Computed values

formula & space group & functional & remark & formation energy [eV per atom] \\
\hline
tetragonal BaNiRhP₂ & I4̄m2 & MS-B86bl & - & -0.82 \\
orthorhombic Sr₂OIBr & Ima2 & LDA & doubtful: it includes the strain energy of another functional's geometry & -2.61 \\
tetragonal ordered TaGe₀.₅Si₁.₅ & P4mm & r2SCAN & - & -0.31 \\
Mg3Zn3S4Te2 & P3m1 & PBEsol & - & -0.82 \\
monoclinic SbInSe₂ & Cm & BEEF-vdW & - & -0.31 \\
triclinic LiCuInAlTe₂S₂ & P1 & r²SCAN+SOC & - & -0.80 \\
triclinic AlPOS₃ & P1 & PBEsol & - & -1.05 \\
monoclinic SrRuCdH₆ & Cm & rev-vdW-DF2 & - & -0.28 \\
hexagonal Zr₃Ag₂AuAl₃ & P6̄2m & vdW-DF-cx & - & -0.36 \\
rhombohedral SrIrCuZn & R3m & r²SCAN+SOC & - & -0.24 \\
hexagonal BaZnGe & P6̄m2 & SCAN & - & -0.55 \\
monoclinic CsRbSn₂O₃ & C2 & TM & doubtful: it includes the strain energy of another functional's geometry & -1.54 \\